r2SCAN gives Ti3NiIr2Ga3 in P-62m a bulk modulus K of 189 GPa.
r2SCAN gives Fe4NiRh3 in I4/mmm a bulk modulus K of 205 GPa.
r2SCAN gives LiCu2P2 in I4/mmm a bulk modulus K of 100 GPa.
r2SCAN gives Ti5WIn2 in I4/mmm a bulk modulus K of 128 GPa.
r2SCAN gives MoGaAl in P1 a bulk modulus K of 155 GPa.
r2SCAN gives Na2Nb4O11 in Cc a bulk modulus K of 132 GPa.
r2SCAN gives Ca2HfO4 in Pbca a bulk modulus K of 137 GPa.
r2SCAN predicts that Sc2ZrGaC in P4/mmm has a bulk modulus K of 120 GPa.
r2SCAN+rVV10 gives NbOIBr2 in C2 a bulk modulus K of 18 GPa.
r2SCAN predicts that Ruddlesden–Popper Sr4Ti3O10 has a bulk modulus K of 162 GPa.
r2SCAN+rVV10 gives La5Si2P2 in Cmce a bulk modulus K of 69 GPa.
r2SCAN predicts that CaNiRhAs2 in P4/nmm has a bulk modulus K of 121 GPa.
r2SCAN predicts that Sr5Zn2Bi in I4/mcm has a bulk modulus K of 25 GPa.
r2SCAN+rVV10 predicts that Cs2La2CeSe6 in C2/m has a bulk modulus K of 28 GPa.
r2SCAN predicts that TiCuSi in Pnma has a bulk modulus K of 161 GPa.
r2SCAN gives Ca2La3 in R-3m a bulk modulus K of 21 GPa.
r2SCAN gives SrCa4P8 in C2/m a bulk modulus K of 54 GPa.
r2SCAN predicts that YHfCo2 in P4/mmm has a bulk modulus K of 111 GPa.
r2SCAN gives L10 FePd a bulk modulus K of 179 GPa.
r2SCAN gives ZnZr4N2S in P-6m2 a bulk modulus K of 156 GPa.
r2SCAN predicts that Ca2Zn3Ga4Al in P-4m2 has a bulk modulus K of 67 GPa.
r2SCAN gives Co4Pt5 in I4/mmm a bulk modulus K of 242 GPa.
r2SCAN predicts that Sr3Ga8Al3 in Immm has a bulk modulus K of 55 GPa.
r2SCAN predicts that La3Pd4Sn7 in C2/m has a bulk modulus K of 83 GPa.